Crystal  Space group  System  Theory  Result
CS₂V₂  No. 65  NM calculation  r²SCAN  mass density 3.88 g/cm³; E_coh 5.06 eV/atom; Fermi-level density of states 0.707 per eV per atom
Rb2SnO3  Cmcm  -  r²SCAN  mass density 4.88 g/cm³; formation energy with respect to competing phases -43 meV per atom; E_coh 3.97 eV/atom
BiO₇Sr₄  No. 4  -  r²SCAN+rVV10  mass density 5.82 g/cm³; formation energy with respect to competing phases 49 meV per atom; E_coh 4.90 eV/atom
BeCo₃₅O₃₆  No. 6  -  r²SCAN+U  mass density 5.20 g/cm³; formation energy with respect to competing phases 7 meV per atom